Calculated properties

hexagonal Ta2Nb3N5 [P-6m2, No. 187], biaxially strained by -0.8% in the (0001) plane by PBEsol → strain perpendicular to the (0001) plane 0.308 %
rhombohedral CdZn4Se5 [R3m, No. 160], biaxially strained by -1.5% in the (0001) plane by WC → me* 0.09 m₀
monoclinic MnVNP [Cc, No. 9] by MACE-MPA-0 (machine-learned potential) (remark: without LO-TO splitting) → highest optical phonon frequency at Γ 493 cm^-1
ZrCoBi [F-43m] by LDA → formation energy from the elements -0.48 eV per atom